Computed values

* LiAuS₂ (space group P-1): r2SCAN formation energy -0.54 eV/atom
* LaIrC₂ (space group P4₁): r2SCAN formation energy -0.42 eV/atom
* Mg₂Ta₂Ru₃Pt (space group P4₂/mcm): PBE formation energy -0.49 eV/atom
* Lu₂YZrN₄ (space group P4/mmm): r2SCAN formation energy -2.01 eV/atom